When TaWCo6 in P-6m2 (-0.75% biaxial strain in the (11-20) plane) is calculated with PET-OMat-S (machine-learned potential), the atomic volume is 11.6 Å³ per atom. When zinc-blende aluminium phosphide in F-43m, #216 (+1.6% uniaxial deformation along [110]) is calculated with DFT (PBEsol), the atomic volume is 20.6 Å³ per atom. When Sr3SiS in P3m1 (at 2 GPa) is calculated with DFT (PBEsol), the atomic volume is 29.9 Å³ per atom. When BaLaAu10 in Pmmm, #47 is calculated with DFT (PBE), the atomic volume is 22.2 Å³ per atom. We ran PBE+D3(BJ) on Re3SnS6Se2 in Pm, #6 and found that its atomic volume is 19.1 Å³ per atom. We ran DFT (PBEsol) on WMo2 in Fmmm, #69 and found that its atomic volume is 15.5 Å³ per atom. We ran DFT (PBEsol) on Ge9Si7 in Cm, #8 and found that its atomic volume is 21.4 Å³ per atom. We ran DFT (PBE) on Ge2Si3 in R-3m, #166 and found that its atomic volume is 21.7 Å³ per atom.